Calculated properties

Formula & Space group & Method & Result & experimental value \\
\hline
As2Se3 & C2/m & r2SCAN+D4 & shear modulus 17 GPa; Young's modulus 40 GPa & As2Se3 (amorphous): shear modulus 7.1 GPa (ultrasonic sound velocity); As2Se3 (amorphous, glass): Young's modulus 18.3 GPa \\
Ca2La2O5 & P-3 & r2SCAN & calculated least direct gap 3.90 eV & - \\